Task: estimate the TASK result for a Si vacancy close to the interface of a Si0.75Ge0.25 epilayer pseudomorphically strained to Si(001) (at a depth of 7.6 Å in the Si0.75Ge0.25 from interface 1, with 1 Ge + 3 Si as nearest neighbors) (remark: one site in one model; one charge is only metastable; the same calculation in HSE06 missed its lab check).
Answer: E_t − E_v (+2/+1), Si0.75Ge0.25 -0.28 eV and E_t − E_v (+1/0), Si0.75Ge0.25 -0.28 eV

Task: estimate the DD-r2SCAN result for V_Al in alpha-aluminum oxide (R-3c) (M_tot = 2 μ_B at q = +1, M_tot = 3 μ_B at q = 0, metastable state at q = 0) (remark: such values missed their lab check).
Answer: relaxation energy in charge state +1, from the equilibrium geometry of charge state 0 1.28 eV and relaxation energy in charge state 0, from the equilibrium geometry of charge state +1 5.51 eV

Q: What does ωB97M(2)//PBE0-D3(BJ) give for the gas-phase reaction CrO2(NH2)2 → CrO2(NH2) + NH2 (remark: not checked against measurements)?
A: The bond dissociation enthalpy at 298 K is 306.8 kJ/mol.

Q: What does scalar-relativistic LDA give for an isolated pair of neutral Be and Cd atoms (lowest electronic state found, relative to the separate atoms) (remark: not checked against measurements)?
A: The two-body interaction energy at 0.9 Å separation is 58.66 eV, the two-body interaction energy at 1 Å separation is 37.78 eV, the two-body interaction energy at 1.1 Å separation is 25.12 eV, the two-body interaction energy at 1.2 Å separation is 17.13 eV, the two-body interaction energy at 1.3 Å separation is 11.88 eV and the two-body interaction energy at 1.4 Å separation is 8.308 eV.

Q: What does PBEsol on r2SCAN+rVV10 geometries give for Sc dopant on the Al sublattice at the (21-30)-plane 180° domain wall in wurtzite AlN (kinked IDB* (one kink per 2½ cells) advancing by kink motion, +4% biaxial strain in the plane normal to the polar axis, defect charge 0, wall area per defect 83 Å²) (remark: not checked against measurements)?
A: The ΔE‡ of the domain-wall step through the defect, easier direction is 0.435 eV, the harder-direction activation barrier for a domain-wall step across the defect is 0.441 eV, the overall activation energy for the domain wall to cross the defect, easier direction is 0.735 eV, the overall migration barrier of the domain wall past the defect in the harder direction is 0.767 eV and the DW migration barrier, defect-free, same wall area is 0.581 eV.

Q: What does a collision-limit estimate on ωB97M-V//PBE0-D3(BJ) give for the gas-phase reaction Mg(iPr)Cl → MgCl + iPr (remark: not checked against measurements)?
A: The log10 of the upper limit to the high-pressure-limit rate constant (s⁻¹) at 200 °C is -5.9, the log10 of the upper limit to the high-pressure-limit rate constant (s⁻¹) at 300 °C is -1.7 and the log10 of the upper limit to the high-pressure-limit rate constant (s⁻¹) at 400 °C is 1.3.

Task: estimate the LAK on r2SCAN geometries result for a Ga atom (bonded to 5 O; 3.81 Å from the defect) at an O vacancy holding one H (charge +1; as H on metal; the missing O was bonded to 2 In and 1 Ga; nearest metals Ga at 1.9 Å, In at 2.0 Å, In at 2.1 Å, Ga at 3.4 Å and In at 3.6 Å) in indium gallium oxide (amorphous, 2 In per 1 Ga) (remark: such values missed their lab check; a learned potential made the glass).
Answer: C_Q (e²qQ/h) of ⁷¹Ga 18.5 MHz

Task: estimate the HSE06-D3(BJ)//r2SCAN+rVV10 result for the etch step (*N)2SiF2 + H2(g) → (*N)SiHF2 + *NH (H2 breaking the Si-N back bond; once the site has reacted with 1 HF; the site also has a dative bond to *NH2) on (0001) surface of β-Si3N4 with 6.0 NH2 nm⁻² and 6.0 NH nm⁻² (1.50 nm^2 surface supercell) (remark: r2SCAN+rVV10 missed its lab check on barriers).
Answer: activation energy from the adsorbed state 1.70 eV and transition-state energy relative to the separated reactants 1.60 eV

Task: estimate the r2SCAN+rVV10//rev-vdW-DF2 result for the SiF3/Ru(0001) adsorption system (remark: the same calculation in rev-vdW-DF2 missed its lab check).
Answer: formation energy referenced to gas-phase HF, SiH4 and H2 -5.47 eV

Task: estimate the r2SCAN+rVV10 result for a Si atom (bonded to 3 H, and to 3 Mo of the surface) of intact adsorbed Si2H6 on bare Mo(110) slab (adsorbed at a surface density of 0.89 × 10¹⁴ per cm²) (remark: partly dissociated, with a bond stretched by over 18%; at best metastable, as a reacted form is lower).
Answer: length of the shortest silicon–hydrogen bond 1.49 Å, length of the longest silicon–hydrogen bond 1.71 Å, distance from Si to the nearest surface Mo atom 2.51 Å, d_max(Si–Mo) to the surface 2.58 Å and vertical position with respect to the top non-H surface atom prior to adsorption 1.9 Å

Q: What does optB88-vdW//rev-vdW-DF2 give for the reaction SiH3N(C(CH3)(NCH(CH3)2))(CH(CH3)2)* → SiH2N(C(CH3)(NCH(CH3)2))(CH(CH3)2)* + H* on Si-terminated CoSi2(111) (remark: not checked against measurements)?
A: The Δ_rE for separately adsorbed species is -1.31 eV.

Task: estimate the LAK on r2SCAN geometries result for a Zn atom (bonded to 5 O; 3.45 Å from the defect) at an O vacancy holding one H (charge -1; as H on metal; the missing O was bonded to 2 In and 1 Ga; nearest metals Ga at 1.7 Å, In at 2.1 Å, Zn at 2.7 Å, In at 3.4 Å and Zn at 3.5 Å) in non-crystalline In–Ga–Zn oxide with [In]:[Ga]:[Zn] = 4:2:3 (remark: such values missed their lab check; a learned potential made the glass; it may ionize in a larger cell; metals trap two of the electrons, and in HSE06 such forms are almost never as stable as charge +1; includes a lasting rearrangement of the glass; the sign means little, as η is near 1).
Answer: ⁶⁷Zn quadrupolar coupling constant C_Q 18.0 MHz